[r2SCAN] Zn15Li17N16 [Cmm2, No. 35], species: N2, start: crystal: mass that the first step gives off as N2 = 0.40 %